formula	space group	functional	D_calc [g cm⁻³]	decomposition energy (negative if stable) [meV atom⁻¹]	cohesion energy [eV atom⁻¹]
K4CaTe3	I4/mcm	DFT-PBE	3.29	134	2.64